Simulation summary

When a Fe atom occupying a C lattice site in 4H-CSi in No. 186 (polytype 4H, Fe relaxed away from the quasi-cubic C position, resembling a vacancy–interstitial pair, 1×10²⁰ neutral defects per cm³) is calculated with PBEsol (partly with r2SCAN force constants) + T-matrix and Boltzmann transport (remark: the same calculation in r2SCAN missed its lab check; from a small supercell, whose images affect the defect strongly), the mean phonon-defect scattering rate from the force-constant change alone (2 THz) is 0.56 ns⁻¹, the mean phonon-defect scattering rate from the force-constant change alone (3 THz) is 4.2 ns⁻¹, the mean phonon-defect scattering rate from the force-constant change alone (4 THz) is 31 ns⁻¹, the mean phonon-defect scattering rate from the force-constant change alone (6 THz) is 77 ns⁻¹, the mean phonon-defect scattering rate from the force-constant change alone (8 THz) is 130 ns⁻¹ and the mean phonon-defect scattering rate from the force-constant change alone (12 THz) is 140 ns⁻¹.